formula; symmetry; system; experimental value; functional; remark; result
Ti2MoC2Si; No. 186; substitutional Al impurity at the Ti site (AlTi) (3-fold site), 1 out of 16; -; r²SCAN+SOC; -; density of states within about 0.4 eV of the Fermi energy 0.321 states/eV per atom
SrNiH6; No. 166; -; -; DFT (PBEsol); -; formation energy from the elements -0.32 eV/atom
SrSc2In3; No. 123; neutral Sc vacancy (VSc), vs. pure elements, 24 atoms/cell; -; PET-MAD-S 1.6 (machine-learned potential); -; formation enthalpy 0.96 eV
chalcopyrite copper indium telluride; -; substitutional S impurity at the Te site (STe), 1 out of 16; undoped CuInTe2 (chalcopyrite, I-42d): band gap 0.95 eV (298 K); hybrid DFT (HSE06); -; "calculated width of the largest electronic gap close to EF 0.995 eV; calculated E_LUMO − E_HOMO 0.995 eV"
Cr23C6; No. 225; substitutional Lu impurity at the Cr site (LuCr) (3-fold site), 1 out of 23; -; DFT (PBEsol); -; density of states within about 0.4 eV of the Fermi energy 0.834 states/eV per atom
Hf4TiC2N3; No. 71; substitutional Cl impurity at the C site (ClC), 1 out of 6; -; MACE-MPA-0 (machine-learned potential); -; substitution energy 2.25 eV
(111)-oriented Ta2Co6B surface; No. 225; film thickness 8.5 Å; -; DFT (r2SCAN); -; net magnetization 0.34 μ_B/atom
Gd2Ge2O7 (gadolinium pyrogermanate); No. 12; substitutional N impurity at the O site (NO) (site 3 of 3), 1 out of 21; -; DFT (r2SCAN); -; substitution energy 5.01 eV
CrIr5; No. 123; -; -; PET-OMat-S (machine-learned potential); -; "Voigt–Reuss–Hill shear modulus 196.4 GPa; isotropic Young's modulus in the Voigt–Reuss–Hill (VRH) scheme 487.3 GPa; C11 618.9 GPa; C12 113.5 GPa; C13 207.3 GPa; C33 521.6 GPa"
Yb5Ag3; No. 69; neutral interstitial N atom (N_i), calculated in a cell of 32 atoms; -; hybrid DFT (HSE06); -; density of states within about 0.4 eV of the Fermi energy 0.481 states/eV per atom
InAlO3; No. 36; -; -; DFT-LDA; -; calculated bandgap 2.33 eV
Sc4Ir2Pt; R-3m; (10-11) surface, 11.5 Å film; -; r²SCAN-L; doubtful: it includes the strain energy of another functional's geometry; γ_surf 1.66 J/m²
(11-20)-oriented ZnGa4As4S surface; No. 160; film thickness 7.9 Å; -; DFT (PBEsol); -; ionization potential (IP) 5.10 eV
PdAu4In2; Cmmm; neutral Au vacancy (site 1 of 2), 28-atom cell; -; r²SCAN+SOC; -; density of states within about 0.4 eV of the Fermi energy 0.360 states/eV per atom
LuAlH6; Fm-3m; -; -; PBEsol+D3(BJ); -; conduction-band effective mass 0.69 m0
Zr2Cu3Al; No. 69; -; -; DFT (r2SCAN); -; atomic volume 15.8 Å^3/atom
Au3CuIn; -; (100)-oriented film, slab thickness of about 8 Å, indexed in the ordered cell, In atoms nearest the surface replaced with Ag; -; DFT (PBEsol); doubtful; density of states within about 0.2 eV of the Fermi energy 0.334 states/eV per atom
zinc silicate-V; -; substitutional B impurity at the Si site (BSi), 1 out of 4; -; DFT (r2SCAN); doubtful: the moment doesn't fit the electron count, so bands are partly filled on this k-mesh; "total magnetic moment per cell 0.530 Bohr magnetons; largest atomic spin magnetic moment 0.102 Bohr magnetons"
Sn4Ge3Si5; No. 6; substitutional Bi impurity at the Sn site (BiSn) (next to 2 Si and 2 Sn), 1 out of 8; -; PET-OMat-S (machine-learned potential); -; substitution energy 0.69 eV
SrCdSbBr; R-3m; neutral Cd interstitial, 32-atom cell; -; HSE06+D3(BJ); -; calculated E_LUMO − E_HOMO 0.000 eV
(100)-oriented Cd2ZnSeTe2 surface; No. 119; film thickness 4.4 Å; -; DFT (r2SCAN); -; electron affinity (EA) 3.39 eV
CaF2 (calcium fluoride); No. 225; substitutional Zn impurity at the Ca site (ZnCa), 1 out of 8; -; DFT (r2SCAN); -; substitution energy 5.59 eV
CaTa2O6 (calcium metatantalate); No. 12; (010) surface, film thickness 7.6 Å; -; r²SCAN+D3(BJ)-ATM; -; electron affinity (EA) 2.48 eV
B6As5Sb; No. 6; substitutional Si impurity at the B site (SiB) (site 6 of 6), 1 out of 24; -; hybrid DFT (HSE06); -; "calculated width of the largest electronic gap close to EF 1.400 eV; calculated E_LUMO − E_HOMO 0.000 eV"
(010)-oriented Sr2Ir2Si surface; No. 15; film thickness 9.2 Å; -; PET-OMat-S (machine-learned potential); -; γ_surf 0.92 J/m²
(11-20)-oriented AlGeO3 surface; No. 162; film thickness 7.3 Å; -; DFT (PBEsol); -; ionization potential (IP) 7.31 eV
wurtzite indium(III) phosphide; No. 186; substitutional Ir impurity at the In site (IrIn), 1 out of 18; -; DFT-LDA; doubtful; "total magnetic moment per cell 0.474 Bohr magnetons; largest atomic spin magnetic moment 0.169 Bohr magnetons"
(010)-oriented AgCuNiSn surface; No. 40; film thickness 13.4 Å; -; DFT (r2SCAN); -; γ_surf 0.86 J/m²
Ca5Zn4Ga; No. 123; -; -; SG4; -; density of states within about 0.2 eV of the Fermi energy 0.634 states/eV per atom
Mo3RuCo2Si3; P3m1; Ga substituting for Si (next to 3 Co, 3 Mo, 1 Ru and 3 Si), 1 in 12; -; DFT-LDA; -; density of states within about 0.4 eV of the Fermi energy 0.605 states/eV per atom
H2PbAlO2F3; P-1; (010) surface, 11.6 Å film; -; HSE12+SOC; -; ionization potential (IP) 8.00 eV
(100)-oriented U2SbN2 surface; No. 139; film thickness 5.7 Å; -; DFT (PBEsol); -; "mean NN distance 2.310 Å; separation of the film's two opposite outermost atomic planes 3.813 Å; minimum interatomic distance 2.145 Å"